Simulation summary

According to transition-state theory on r²SCAN+rVV10, tetrakis(dimethylamido)molybdenum adsorbed on W (110), bare (lateral cell area 1.13 nm², under 10 Pa of gas) (remark: a lower, reacted state exists; the adsorbed molecule has a nearly broken bond) has a log10 of the equilibrium fractional coverage by the intact molecule, ignoring reactions (250 °C) of 0.0.
At the r²SCAN level, an O atom (bonded to 3 In and 1 Ga; 2.72 Å from the defect) at an O vacancy holding one H (charge -1; as H on metal; the missing O was bonded to 1 In, 1 Ga and 1 Zn; nearest metals Ga at 1.8 Å, Zn at 2.1 Å, In at 2.3 Å, Zn at 2.9 Å and Zn at 3.2 Å) in low-density a-InGaZnO4 model with ρ = 5.24 g·cm⁻³ (remark: not checked against measurements; a learned potential made the glass; it may ionize in a larger cell; metals trap two of the electrons, and in HSE06 such forms are almost never as stable as charge +1; without the cell's charged background, about 0.2 eV higher per unit of positive charge; with the core hole its sign may differ) shows an initial-state O 1s binding-energy shift (relative to its element's mean in the defect-free film) of -0.09 eV and an initial-state O 1s binding-energy shift (relative to the same atom without the defect) of -0.10 eV.
At the HSE level, Ge on Ga's site in GaAl7N8 (space group Cm) (an ordered alloy, with the pure elements as reservoirs) (remark: not checked against measurements) shows a formation energy with Fermi level in mid gap of 0.87 eV, a most stable charge with Fermi level in mid gap of 1 e and a formation energy with Fermi level at valence band top (charge +1) of -1.74 eV.
According to harmonic transition-state theory on r²SCAN+rVV10//rev-vdW-DF2, the reaction Ta((CH3)3CN)(N(CH3)2)2(NH2)* + H* → Ta((CH3)3CN)(N(CH3)2)(NH2)* + HN(CH3)2* on N-terminated ε-TaN(10-11) (remark: the same calculation in rev-vdW-DF2 missed its lab check on barriers; a lower minimum lies just before the saddle) has a log10 of the forward rate constant in s⁻¹ (200 °C, per site at unit coverages) of -3.2, a log10 of the forward rate constant in s⁻¹ (300 °C, per site at unit coverages) of 0.0 and a log10 of the forward rate constant in s⁻¹ (400 °C, per site at unit coverages) of 2.3.
At the PBE0-D3(BJ) level, gaseous SiI3CH3 shows a C-H distance of 1.09 Å, a Si-C distance of 1.85 Å and a Si-I distance of 2.44 Å.
At the HSE06 on r²SCAN geometries level, InP (F-43m) with Ge replacing 3.12% of the P atoms (6.1×10²⁰ cm⁻³) (periodic doping, neutral charge state, lattice vectors held at pristine r2SCAN+rVV10 values, SOC off) (remark: this method missed its lab check) shows a rise of the absorption edge of 0.173 eV.
According to r²SCAN+rVV10//rev-vdW-DF2, an adsorbate layer of C6H6 on Si-terminated C54-type TiSi2(111) (surface cell area 1.82 nm²) (remark: not checked against measurements; at best metastable in rev-vdW-DF2; a forced packing, past saturation; lies above a mixture of thinner and denser layers in rev-vdW-DF2) has a mean adsorption energy per adsorbate (negative if bound) (3.9 per nm²) of 0.85 eV.
According to PBEsol (partly with r²SCAN force constants) + T-matrix and Boltzmann transport, Zn on Al's site in zinc-blende AlP (space group F-43m) (charge -1, no free-carrier scattering, 1e20 defects/cm³) (remark: the same calculation in r2SCAN missed its lab check on dopants that give free carriers; the defect's scattering is probably a little low) has a lattice thermal conductivity at 300 K (with only the defect's force-constant change) of 75.2 W/(m K).
According to DFT-LDA, the rutile polymorph of TiO2 ((101) film strained 50% of the way to the lattice of IrO2, space group P21/c, the ideal rutile cell's axes) (remark: the same calculation in PBEsol on the r2SCAN+rVV10 structure missed its lab check) has an optical permittivity along a of 7.54, an optical permittivity along b of 7.40 and an optical permittivity along c of 8.85.
At the optB88-vdW//r²SCAN+rVV10 level, an inhibitor layer of aniline (bound by aniline → C6H6N* + H*, opening a bond of the surface) on SiOCH, modeled as methylated amorphous SiO2 with 2.8 Si-CH3 and 1.4 OH per nm² (1.45 nm² supercell) (remark: r2SCAN+rVV10 missed its lab check on layers' densities and losses; one patch of a glass that a learned potential made; sensitive to the site; the slab may have a lower form; this layer may not form) shows a reaction energy per added molecule (from 0 to 0.7 per nm²) of -1.04 eV, a reaction energy per added molecule (from 0.7 to 1.4 per nm²) of -0.81 eV, a reaction energy per added molecule (from 1.4 to 2.1 per nm²) of -0.54 eV, a reaction energy per added molecule (from 2.1 to 2.8 per nm²) of -0.36 eV, a reaction energy per added molecule (from 2.8 to 3.4 per nm²) of -0.58 eV and a reaction energy per added molecule (from 3.4 to 4.1 per nm²) of -0.36 eV.
According to r²SCAN-D4//ωB97X-D3(BJ), the gas-phase dissociation Ti(OiPr)4 → Ti(OiPr)3 + OiPr (remark: not checked against measurements) has a bond dissociation energy at 0 K of 4.20 eV.
At the RPBE//rev-vdW-DF2 level, the bond-breaking step that turns adsorbed SiCl2F into adsorbed SiClF plus chlorine adatom on Co/Si-terminated CoSi(100) (remark: not checked against measurements) shows a reaction energy (each species adsorbed separately) of 0.30 eV.
At the GGA-PBEsol level, a superlattice of alternating (110) layers of rock-salt SrO and BaO (3 and 1 cation planes in turn, stress-free, space group Pmmm, pseudocubic axes a ≤ b, single domain at 0 K and fixed strain) (remark: not checked against measurements) shows a permittivity between fields of ±1 MV/cm (normal to the layers) of 29.7, a polarization induced by 1 MV/cm (normal to the layers) of 2.54 μC/cm² and an energy density stored at 1 MV/cm (normal to the layers) of 1.27 J/cm³.
According to r²SCAN with semicore states, a Ga atom (bonded to 4 O at 1.79 to 1.88 Å) (the lower in coupling of 2 such) in amorphous mixed oxide of indium, gallium and zinc in the atomic proportions 2:3:1 (melt-quench model no. 2, without defects) (remark: such values missed their lab check; a learned potential made the glass) has a quadrupole coupling C_Q of ⁷¹Ga of -25.2 MHz.
According to RPBE on rescaled r²SCAN geometries, a free-standing 1.16 nm thick (100) film of Nb (space group Im-3m) (7 atomic layers) has a density of states at the Fermi level of 1.14 states/(eV atom).
At the B2GP-PLYP-D3(BJ)//ωB97X-D3(BJ) level, the gas-phase dissociative ionization e⁻ + SiH2Cl2 → SiH2Cl⁺ + Cl + 2 e⁻ (remark: not checked against measurements) shows a thermochemical threshold energy at 0 K of 12.47 eV.